formula, case, theory, remark, result
Σ5 (430)/(100)[001] asymmetric tilt grain boundary in diamond-cubic Ge, -, r²SCAN, not checked against measurements, "work of separation W_sep to relaxed, clean crystal surfaces 2.45 J/m2; Griffith work of fracture of the perfect crystal on the boundary planes 2.80 J/m2"
zinc-blende SiGe, "B-vacancy pair (B_{Si}–V_{Si}), an ordered alloy, charge -1, spin 1, about Cs symmetry, nucleus: B with 4 Ge at 2.08 to 2.19 Å, part of the defect, 5.89 Å from the atom with the most spin", DD-PBE0 on HSE06 geometries, -, isotropic ¹¹B hyperfine coupling constant 0.42 MHz; ¹¹B anisotropic hyperfine constant b (A∥ = a + 2b) 0.37 MHz; boron-11 quadrupole coupling constant (QCC) 0.52 MHz; integrated spin magnetization in the atom's Voronoi volume 0.008 electrons
trivalent Si center back-bonded to two Si atoms and one O atom near the Si(001)/Al2O3 interface, "distance from interface 1 0.6 Å, within Si, upper (001) face adjoining Al2O3", HSE, one site in one model; this method failed its lab check, +1/0 trap level above the silicon valence band edge 0.58 eV; 0/-1 trap level above the silicon valence band edge 0.94 eV
polar dissociation of an isolated W(CO)4(N2) molecule to W(CO)3(N2)⁻ and CO⁺ by electron impact, -, r2SCAN-D4//ωB97X-D3(BJ), not checked against measurements, thermochemical threshold E_th(0 K) 13.89 eV